* RuTaVW (P4mm), -1.5% [110] uniaxial strain: MS0 DOS within ~0.2 eV of EF 0.388 states/eV per atom, average Fermi velocity 3.770 10⁵ m/s, strain energy per atom 3.217 meV/atom, uniaxial normal stress (compression negative) -4.557 GPa
* CSe2W2 (R-3m): HSE06+D3(BJ) DOS within ~0.2 eV of EF 0.245 states/eV per atom
* alpha′-Ag3In (Pm-3m), -1% [111] uniaxial strain: r2SCAN DOS within ~0.2 eV of EF 0.289 states/eV per atom, average Fermi velocity 12.68 10⁵ m/s
* MoRe8 (I4/mmm): PBEsol DOS within ~0.2 eV of EF 1.010 states/eV per atom
* NbW (Cmmm): BLYP DOS within ~0.2 eV of EF 0.652 states/eV per atom, average Fermi velocity 7.344 10⁵ m/s
* Pt3Ru5 (Amm2): r2SCAN+SOC DOS within ~0.2 eV of EF 1.250 states/eV per atom
* Nb2Zr (Cmcm): LDA DOS within ~0.2 eV of EF 1.388 states/eV per atom
* AlZn3 (C2/m), +1% (010) biaxial strain: PBEsol DOS within ~0.2 eV of EF 0.293 states/eV per atom, average Fermi velocity 13.39 10⁵ m/s
* AlGaZn3 (P6_3mc): HSEsol (remark: doubtful: the k-mesh, or the interpolation on it, may be too coarse) DOS within ~0.2 eV of EF 0.254 states/eV per atom
* AlBTa2 (P6_3/mmc): LDA DOS within ~0.2 eV of EF 0.238 states/eV per atom
* NbNi2 (P6/mmm): r2SCAN DOS within ~0.2 eV of EF 1.269 states/eV per atom, average Fermi velocity 3.383 10⁵ m/s
* CaGaPdSr (Amm2): r2SCAN DOS within ~0.2 eV of EF 0.553 states/eV per atom, average Fermi velocity 5.026 10⁵ m/s, orientationally averaged unscreened plasma frequency 4.119 eV, directionally averaged resistivity–mean free path product 17.27 10⁻¹⁶ Ω m²
* AgPd2Sc3 (P4/mmm): PBEsol DOS within ~0.2 eV of EF 0.755 states/eV per atom
* NbTi2InB (P4/mmm), on the lattice of HfTi2InB: TM DOS within ~0.2 eV of EF 0.758 states/eV per atom
* B2 MnNi (Pm-3m), +1.6% [110] uniaxial strain: LDA DOS within ~0.2 eV of EF 0.782 states/eV per atom, average Fermi velocity 3.294 10⁵ m/s, spin polarisation of the electronic states near the Fermi level -63.95 %, highest spin moment of any atom 3.359 μ_B
* C4HfNbTi2 (P2/m): optB88-vdW DOS within ~0.2 eV of EF 0.252 states/eV per atom